DFT results

With r2SCAN+rVV10, we obtain for the reaction P-O + HBr → P-Br + H-O of one molecule with one P-O bond in borophosphosilicate glass with three B and two P to 14 Si (modelled as Si28B6P4O75) (at one 1.56 Å bond picked for a low transition state, with the attacked P bonded to 4 O, and the leaving O to 1 B and 1 P at an angle of 110° to the bond) (remark: the glass is a bond-switching model; other bonds change too; the highest of 3 saddles; rough, as the saddle's unstable mode wasn't resolved; includes a lasting rearrangement of the glass; a higher saddle may lie on the way) a zero-point correction to the transition-state energy (relative to the free gas and the empty glass) of 0.13 eV.